* Ge3Sn2C3 (P3m1), at 6 GPa: PBEsol average DOS within approximately ±0.2 eV of the Fermi level 0.309 states/eV per atom
* Au3Cu2Ag3 (P-4m2), -3% biaxial strain in the (001) plane: PBE (remark: doubtful: the k-mesh, or the interpolation on it, may be too coarse) average DOS within approximately ±0.2 eV of the Fermi level 0.327 states/eV per atom
* HfSb (Pm-3m): LDA (VWN) average DOS within approximately ±0.2 eV of the Fermi level 1.030 states/eV per atom, ⟨vF⟩ 4.554 10⁵ m/s
* TaWMoRu (F-43m), +3% biaxial strain in the (001) plane, other dimensions held: PBE average DOS within approximately ±0.2 eV of the Fermi level 0.865 states/eV per atom, ⟨vF⟩ 3.482 10⁵ m/s, strain energy 52.21 meV/atom, mean in-plane normal stress in the tension-positive convention 16.11 GPa
* CsCl-type NiZr: LAK average DOS within approximately ±0.2 eV of the Fermi level 1.032 states/eV per atom, ⟨vF⟩ 4.506 10⁵ m/s
* LiPb (Fd-3m), on the lattice of LiIn: PBEsol average DOS within approximately ±0.2 eV of the Fermi level 0.346 states/eV per atom, ⟨vF⟩ 7.105 10⁵ m/s
* cubic perovskite SrRuO3: PBEsol average DOS within approximately ±0.2 eV of the Fermi level 0.532 states/eV per atom, spin polarization P close to the Fermi level 6.81 %, maximum spin magnetic moment on a single atom 1.120 μ_B [measured: SrRuO3 (perovskite, Pnma): ordered moment = 1.4 μB (for Ru, neutron diffraction)]
* Cu2SeTe (P-6m2): AM05 average DOS within approximately ±0.2 eV of the Fermi level 0.512 states/eV per atom, ⟨vF⟩ 6.952 10⁵ m/s
* Ag3Al5 (P4/mmm), +3% biaxial strain in the (001) plane, other dimensions held: PBEsol average DOS within approximately ±0.2 eV of the Fermi level 0.348 states/eV per atom, strain energy 19.13 meV/atom, mean in-plane normal stress in the tension-positive convention 5.824 GPa
* SrCuMnAs2 (I-4m2): r2SCAN average DOS within approximately ±0.2 eV of the Fermi level 0.228 states/eV per atom, spin polarization P close to the Fermi level 99.25 %, maximum spin magnetic moment on a single atom 3.904 μ_B
* Cd4SnS3Te2 (I4mm), at 1.5 GPa: LAK average DOS within approximately ±0.2 eV of the Fermi level 0.136 states/eV per atom
* Zr2SSeTe2 (P3m1), +6.75% shear strain between [11-20] and [1-100]: PBE+D3(BJ) average DOS within approximately ±0.2 eV of the Fermi level 0.224 states/eV per atom, strain energy 12.26 meV/atom, shearing stress (τ) 2.229 GPa